[CCSD(T)//ωB97X-D3(BJ)] dissociative ionization of gaseous B(AsH3) to B + AsH3⁺ + 2 e⁻ by electron impact (remark: not checked against measurements): thermodynamic energy threshold E_thr at 0 K = 9.88 eV
[B2GP-PLYP-D3(BJ)//ωB97X-D3(BJ)] dipolar dissociation (DD) channel e⁻ + GaClBr2 → Cl⁻ + [GaBr2]⁺ + e⁻ (gas phase) (remark: not checked against measurements): thermodynamic energy threshold E_thr at 0 K = 8.29 eV
[ωB97M-V//ωB97X-D3(BJ)] gas-phase electron-impact dissociative ionization ZnCl(NH2) + e⁻ → Cl⁺ + Zn(NH2) + 2e⁻ (remark: not checked against measurements): thermodynamic energy threshold E_thr at 0 K = 17.61 eV
[B2GP-PLYP-D3(BJ)//ωB97X-D3(BJ)] gas-phase dissociative ionization e⁻ + Sb(OEt) → Sb⁺ + OEt + 2 e⁻ (remark: not checked against measurements; an atom's spin-orbit lowering may be too small; a structure keeps a stray imaginary mode): thermodynamic energy threshold E_thr at 0 K = 11.13 eV
[ωB97M-V//ωB97X-D3(BJ)] gas-phase dissociative ionization e⁻ + Ni(CO)3(NCMe) → Ni(CO)3⁺ + MeCN + 2 e⁻, NCMe: acetonitrile (remark: not checked against measurements; far from the other functionals; the double hybrid and the other functionals disagree): thermodynamic energy threshold E_thr at 0 K = 8.08 eV
[PBE0-D3(BJ)//ωB97X-D3(BJ)] gas-phase ion-pair formation e⁻ + Sn(OMe) → Sn⁺ + OCH3⁻ + e⁻ (remark: not checked against measurements): thermodynamic energy threshold E_thr at 0 K = 8.77 eV
[PBE0-D3(BJ)//ωB97X-D3(BJ)] gas-phase dissociative ionization e⁻ + HfCl(OMe) → HfCl + OCH3⁺ (rearranged) + 2 e⁻ (remark: not checked against measurements; the spin-orbit correction may lower a closed shell slightly too much): thermodynamic energy threshold E_thr at 0 K = 12.52 eV
[B2GP-PLYP-D3(BJ)//ωB97X-D3(BJ)] gas-phase dissociative ionization e⁻ + SnMe3(NC4H8) → SnMe3⁺ + NC4H8 + 2 e⁻, ligand: pyrrolidino (remark: not checked against measurements): thermodynamic energy threshold E_thr at 0 K = 9.04 eV
[r²SCAN-D4//ωB97X-D3(BJ)] RuI2⁻ formation through loss of neutral CO in DEA to gaseous RuI2(CO) (remark: not checked against measurements): thermodynamic energy threshold E_thr at 0 K = -0.77 eV
[ωB97M-V//ωB97X-D3(BJ)] H⁺ + CF3O⁻ ion-pair channel of gas-phase CF3OH under electron impact, parent molecule: trifluoromethanol (remark: not checked against measurements): thermodynamic energy threshold E_thr at 0 K = 14.01 eV
[ωB97M-V//ωB97X-D3(BJ)] gas-phase negative ion formation via e⁻ + SnCl3(NCO) → SnCl2(NCO) + Cl⁻ (remark: not checked against measurements): thermodynamic energy threshold E_thr at 0 K = 0.01 eV
[r²SCAN-D4//ωB97X-D3(BJ)] gas-phase dissociative ionization e⁻ + MeSH → CH2SH⁺ + H + 2 e⁻, parent molecule: methanethiol (remark: not checked against measurements): thermodynamic energy threshold E_thr at 0 K = 11.53 eV